Simulation summary

According to EV93, a Te_{I} center (3-fold site) in Cs2Li3I5 in C2/m (6.67% Te) has a net spin magnetisation per cell of 1 μB and a largest on-site spin moment of 0.444 μB.

At the PBEsol+U level, a N_{O} center (site 2 of 2) in Sc2VAlO6 in R3 (16.7% N) shows a net spin magnetisation per cell of 1 μB and a largest on-site spin moment of 0.728 μB.